{"formula": "tetragonal Cs5HF4", "sg": "#87", "case": "(110) face, slab thickness = 13.4 Å", "xc": "r²SCAN", "VBM depth below vacuum [eV]": 3.22}
{"formula": "tetragonal ReGaSi", "sg": "#129", "case": "(110) face, slab thickness = 6.7 Å", "xc": "HSE", "remark": "doubtful: it includes the strain energy of another functional's geometry", "E_surf [J/m2]": 2.31}
{"formula": "rhombohedral BaB2GeO6", "sg": "#148", "case": "point defect N_O, 1-in-24 replacement", "xc": "GGA-PBEsol", "cell spin magnetic moment [μ_B]": 1, "largest local magnetic moment (spin contribution) [μ_B]": 0.464}
{"formula": "monoclinic SnSSe", "sg": "#12", "xc": "r2SCAN+D3(BJ)", "E_form [eV/atom]": -0.51}
{"formula": "orthorhombic TaNbWSi6", "sg": "#42", "case": "(100) face, slab thickness = 9.2 Å", "xc": "BEEF-vdW", "WF [eV]": 4.33}
{"formula": "monoclinic Sc2Au2Zn3", "sg": "#12", "case": "neutral point defect Zn_i, 28-atom cell, chemical potentials of the pure elements", "xc": "GGA-PBEsol", "defect formation energy [eV]": 0.52}
{"formula": "trigonal HfCo2P2", "sg": "#164", "xc": "HSE", "mean density of states in a window of roughly ±0.2 eV centred on E_F [states/eV per atom]": 0.479}
{"formula": "monoclinic Ca2Pd2In3", "sg": "#12", "xc": "PET-OMat-S (machine-learned potential)", "remark": "without LO-TO splitting", "highest phonon wavenumber at q = 0 (without LO–TO splitting) [cm⁻¹]": 185}
{"formula": "L21 CrRu2Sn", "xc": "HSE", "remark": "not the ground state", "theoretical VBM–CBM gap [eV]": 0.00}
{"formula": "tetragonal FePt3", "sg": "#123", "case": "point defect Mg_Pt (site 2 of 2), 1-in-24 replacement", "xc": "SevenNet-0 (machine-learned potential)", "substitution energy E_sub [eV]": -1.42}
{"formula": "tetragonal YTi2Rh3", "sg": "#123", "case": "(110) face, slab thickness = 8.7 Å", "xc": "HSE", "remark": "doubtful: it includes the strain energy of another functional's geometry", "E_surf [J/m2]": 1.67}
{"formula": "monoclinic Cd5Zn5S8Se2", "sg": "#8", "case": "point defect Cl_Se (site 2 of 2), 1-in-4 replacement", "xc": "HSE", "theoretical max. energy gap near E_F [eV]": 1.944, "theoretical gap between the highest occupied and lowest unoccupied levels [eV]": 0.000}
{"formula": "orthorhombic WPt5", "sg": "#65", "case": "neutral point defect V_Pt (site 1 of 3), periodic cell with 36 atoms", "xc": "HSE", "mean density of states in a window of roughly ±0.4 eV centred on E_F [states/eV per atom]": 0.583}
{"formula": "Ir3Zn", "sg": "I4/mmm", "case": "Ag substituting for Zn, 1 in 8", "xc": "SOGGA", "mean density of states in a window of roughly ±0.4 eV centred on E_F [states/eV per atom]": 0.688}
{"formula": "rhombohedral SrIrZnSn", "sg": "#160", "case": "(11-20) face, slab thickness = 6.6 Å", "xc": "GGA-PBEsol", "E_surf [J/m2]": 1.03}
{"formula": "tetragonal Hf4ZrFe5", "sg": "#123", "xc": "r²SCAN", "mean density of states in a window of roughly ±0.2 eV centred on E_F [states/eV per atom]": 0.265}